crystal, symmetry, system, functional, remark, result
Y₄SiSeS₂, "P2/m, #10", "substitutional Lu impurity at the Y site (next to 3 S, 1 Se and 2 Si), on 1 of 16 sublattice sites", r²SCAN, -, substitution energy 0.32 eV
Ru2Al3, I4/mmm, "Ta substituting for Ru, 1 in 10", r2SCAN+SOC, -, density of states within about 0.4 eV of the Fermi level 0.259 states/eV per atom
La₂Ir₄AsP₃, "P4̄m2, #115", "substitutional Ga impurity at the As site, on 1 of 4 sublattice sites", r²SCAN, -, density of states within about 0.4 eV of the Fermi level 0.454 states/eV per atom
YScCu₂, "P4/mmm, #123", "(110) surface plane, 9.4 Å thick layer", vdW-DF-cx, doubtful, density of states within about 0.2 eV of the Fermi level 0.992 states/eV per atom
CaNiO3, R-3c, "Na substituting for Ca, 1 in 8", r²SCAN, -, calculated gap between filled and empty levels 0.000 eV
CaCu₂Al₂, "P4/nmm, #129", "(100) surface plane, 8.3 Å thick layer", r2SCAN+rVV10, doubtful: it includes the strain energy of another functional's geometry, surface energy 1.29 J/m2
eta-AuSn₄, "Ccce, #68", "(100) surface plane, 6.6 Å thick layer", PBEsol, -, surface energy 0.55 J/m2
NiAl₂O₄, "I4₁/amd, #141", "substitutional Si impurity at the O site, on 1 of 16 sublattice sites", HSE06, doubtful: the cell isn't fully relaxed, density of states within about 0.4 eV of the Fermi level 0.000 states/eV per atom; net spin moment of the cell 4 μB; largest spin moment on one atom 1.693 μB
ZrIr₂Pd, "P4/mmm, #123", "neutral Ir antisite on the Zr site, supercell size: 32 atoms", HSE06, -, density of states within about 0.4 eV of the Fermi level 0.698 states/eV per atom
BiSbS₃, "C2/m, #12", "nanosheet, 1-layer", N12-SX, -, ionization energy 6.53 eV
ScSb3Se4Te2, Pm, -, rev-vdW-DF2, -, formation energy -0.58 eV/atom
WTaAs3, C2/m, "(001) surface, 8.0 Å film", PBEsol, -, surface energy 1.38 J/m2